Ir3Co [P-6m2] | r²SCAN | volume: 13.6 A^3/atom
Fe2IrRh6 [C2/m] | LDA | magnetic moment: 0.60 μ_B/atom
pyrite-type GeN2, substitutional Br on the Ge site (Br_Ge), 1 in every 8 substituted | LDA (remark: doubtful) | total spin moment m_s of the cell: 0.004 μ_B | largest single-site spin moment (m_max): 0.001 μ_B
OsBr4 [Cmmm], substitutional Sb on the Os site (Sb_Os), 1 in every 6 substituted | SevenNet-l3i5 (machine-learned potential) (remark: doubtful: it includes the strain energy of another functional's geometry) | ΔE_sub: -1.64 eV